Calculated properties

## initially bare Si(111), with adatoms and rest atoms (2×2), after adsorbing 10.4 F per nm², removal of one surface atom as SiF2(g), 1.53 nm² cell
RPBE//r²SCAN+rVV10 results
remark: not checked against measurements; a rebuilt layer, which a real surface needn't reach; an upper bound
removal energy (at the easiest site found, with any ligands taken from the surface): 1.45 eV

## Nb adatom on bare NiAl(110), non-reacted adsorption configuration
RPBE results
remark: the same calculation in r2SCAN+rVV10 missed its lab check
binding energy against the free atom (positive if bound): 3.92 eV

## otherwise bare anatase TiO$_{2}$(001) slab carrying 3.1 adsorbed HCl per nm², removal of one surface atom as H2O(g), periodic surface cell, 1.28 nm² in area
HSE06//r²SCAN+rVV10 results
remark: not checked against measurements; a rebuilt layer, which a real surface needn't reach; an upper bound; the starting surface has a lower form
removal energy (at the easiest site found, with any ligands taken from the surface): 1.00 eV

## product complex of the gas-phase ligand exchange Nb((CH3)3CN)(N(CH3)2)3 + SiH(CH3)3 → NbH((CH3)3CN)(N(CH3)2)2 + Si(CH3)3(N(CH3)2), total electron spin 0
PBE0-D3(BJ)//ωB97X-D3(BJ) results
remark: not checked against measurements
enthalpy at 298 K relative to the separated reactants: 2.2 kJ/mol

## chlorinated monoclinic HfO$_{2}$($\bar{1}$11) surface at a Cl coverage of 9.2 nm⁻², reaction Hf(CH3COO)* + Cl* + CH3COOH(g) → Hf(CH3COO)2* + HCl(g) at a top Hf atom (originally bonded to 4 O and 3 Cl), periodic surface cell, 1.31 nm² in area
rev-vdW-DF2//r²SCAN+rVV10 results
remark: not checked against measurements; includes the strain of a crowded layer; may include a rearrangement of the surface
reaction energy of the ligand's uptake: -0.48 eV

## Ir(CH$_{2}$CHCH$_{2}$)$_{3}$* dissociation to Ir(CH$_{2}$CHCH$_{2}$)$_{2}$* + CH$_{2}$CHCH$_{2}$* on CH$_{2}$CHCH$_{2}$-precovered Ir(111) (3.1 CH$_{2}$CHCH$_{2}$ nm⁻²), slab area 1.61 × 10⁻¹⁴ cm² per cell
optB88-vdW//rev-vdW-DF2 results
remark: the same calculation in rev-vdW-DF2 missed its lab check on clean surfaces' barriers
activation barrier from the adsorbed reactant: 0.46 eV

## a free-standing (101) film of 6 cation layers cut from anatase (I41/amd) TiO2, 2×1 cell, bare, doped with 1 Ca for Ti and 1 O vacancy per 39 Å² cell, dopants in the second cation layer
LDA on r²SCAN+rVV10 geometries results
remark: the same calculation in r2SCAN+rVV10 missed its lab check
segregation energy from the film's middle (negative if favorable): -0.084 eV per Ca

## monoclinic zirconium(IV) oxide (#14), Y–F defect pair ($\mathrm{Y_{Zr}}$–$\mathrm{F_{O}}$), charge -1, spin 1/2, on the O site with 3 Zr at a mean 2.09 Å, about C1 symmetry, nucleus: Zr with 6 O at 2.09 to 2.30 Å and 1 F at 2.18 Å, with the most spin
PBEsol on HSE06 geometries results
remark: not checked against measurements
quadrupole coupling eQVzz/h of ⁹¹Zr: -16.6 MHz

## hydroxylated wurtzite ZnO(10-10), with 3.0 terminal OH, 3.0 bridging OH and 3.0 H2O per nm², surface O atom (bonded to H and Zn, and to Al of the adsorbate; donating an H bond to O; 0.1 Å above the adsorbate-free surface's top heavy atom) beside the adsorbed product of the step O-H* + AlCl3 → O-AlCl2* + HCl, coverage 0.75 per nm²
r²SCAN on r²SCAN+rVV10 geometries results
remark: the product may have lower forms
Bader charge of O (ground state): -1.47 e
Bader charge of O (with the core hole, counting its charge): -0.88 e

## hydroxylated hexagonal La$_{2}$O$_{3}$(0001) (10.0 OH/nm²), F atom (in F5W; bonded to W, and to La of the surface) of the adsorbed product of the step O-H* + WF6 → O-WF5* + HF, adsorbed at an areal density of 0.83/nm²
r²SCAN on r²SCAN+rVV10 geometries results
remark: one of several forms of this termination; the surface is metastable, as it has a lower form; the product may have lower forms
Bader charge of F (ground state): -0.74 e

## lone Hf ad-atom on Pt(111)
r²SCAN+rVV10 results
remark: this method missed its lab check on metal adatoms; the program warned about an electronic state
adsorption energy from the free atom (negative if bound): -8.505 eV

## α-cristobalite SiO2(101) with 4.9 F per nm², then modified (O replaced by 2 F: 3.7 per nm²), recoil ejection of OSiF3 from the surface, surface-normal impulse toward the vacuum on all of OSiF$_{3}$, linked to the slab by 1 O–Si bond, its O located 2.54 Å below the uppermost atom, 1.63 nm² cell at 0 K
r2SCAN results
length of its O-Si bond to the surface (before the kick): 1.60 Å
O-Si bond length within the group (before the kick): 1.60 Å
mean F-Si bond length within the group (before the kick): 1.57 Å
total Bader charge of the group (before the kick): -0.80 e
Bader charge of the kicked O (before the kick): -1.61 e
mean Bader charge of the Si bonded to it (before the kick): 3.25 e

## the reaction HfCpN* → Hf(Cp)* + N* on Hf/N-terminated HfN(100)
harmonic transition-state theory on optB88-vdW//rev-vdW-DF2 results
remark: the same calculation in rev-vdW-DF2 missed its lab check on barriers
log10 of the forward rate constant in s⁻¹ (200 °C): -16.1
log10 of the forward rate constant in s⁻¹ (300 °C): -11.1
log10 of the forward rate constant in s⁻¹ (400 °C): -7.5
log10 of the backward rate constant in s⁻¹ (300 °C, per site at unit coverages): 10.5

## reaction Rh(C2H4)2(acac)* → Rh(C2H4)(acac)* + C2H4* on Rh(211) precovered with 7.9 NH per nm², 1.78 nm² cell, acac: acetylacetonate
harmonic transition-state theory on rev-vdW-DF2 results
remark: this method missed its lab check on clean surfaces' barriers; a lower path, on which other bonds change too, may exist; may be too fast, as any rise to the separated fragments isn't counted
log10 of the forward rate constant in s⁻¹ (200 °C): -4.4
log10 of the forward rate constant in s⁻¹ (300 °C): -1.1
log10 of the forward rate constant in s⁻¹ (400 °C): 1.2
log10 of the reaction probability per collision from the gas (300 °C, if the layer doesn't block it): -8.9

## diamond-cubic Ge (Fd-3m), vanadium (V, which isn't a vacancy) on Ge's site, in its lowest form at each charge
HSE06 results
relaxation volume (charge -1, Fermi level at the valence band top): 5.6 Å³
relaxation volume (charge -1, Fermi level at the conduction band bottom): -2.5 Å³
slope of the formation energy with tensile biaxial strain in the (001) plane (charge -1, Fermi level at the valence band top): -33 meV/%
slope of the formation energy with tensile strain under uniaxial stress along [110] (charge -1, Fermi level at the valence band top): -16 meV/%

## Ni$_{2}$Al$_{3}$ (#164), free-standing (11$\bar{2}$0) slab, 1.2 nm thick,, at 300 K, for charge transport in the [1$\bar{1}$00] direction in a slab of 6 atomic planes
RPBE on rescaled r²SCAN geometries results
remark: not checked against measurements
ballistic conductance per width (Fermi level shifted by -0.2 eV): 9.52 G₀/nm
ballistic conductance per width (Fermi level shifted by -0.1 eV): 8.64 G₀/nm
ballistic conductance per width (Fermi level shifted by +0.1 eV): 8.91 G₀/nm
ballistic conductance per width (Fermi level shifted by +0.2 eV): 9.28 G₀/nm